Calculated properties

compound  case  functional  remark  result
dissociation of gaseous RhO into Rh and O atoms  -  PBE0-D3(BJ)//ωB97X-D3(BJ)  not checked against measurements; a ground state's spin is unsure; an atom's spin-orbit lowering may be too small  bond dissociation energy at 0 K 3.97 eV
4H-silicon carbide  Ta replacing Si, 4H, Si(k) site, q = +1, defect concentration 1×10²⁰ cm⁻³, free-carrier scattering neglected  r2SCAN + T-matrix and Boltzmann transport  this method missed its lab check on dopants that give free carriers  mean phonon-defect scattering rate from the mass change alone (2 THz) 3.3 ns⁻¹; mean phonon-defect scattering rate from the mass change alone (3 THz) 38 ns⁻¹; mean phonon-defect scattering rate from the mass change alone (4 THz) 550 ns⁻¹; mean phonon-defect scattering rate from the mass change alone (6 THz) 140 ns⁻¹; mean phonon-defect scattering rate from the mass change alone (8 THz) 62 ns⁻¹; mean phonon-defect scattering rate from the mass change alone (12 THz) 67 ns⁻¹